| crystal | symmetry | case | method | remark | result |
|---|---|---|---|---|---|
| PbFCl-type ZrOS | - | uniaxially strained by -1% along [110] | r2SCAN | without LO-TO splitting | top optical phonon 586 cm-1 |
| K$_2$PbGeO$_4$ | C2, No. 5 | - | PBEsol | - | lattice constant a 7.962 Å; lattice constant b 7.380 Å; lattice constant c 5.952 Å; density 4.988 g/cm³; mean distance to the nearest neighbour 2.077 Å; β of the conventional cell 126.5 ° |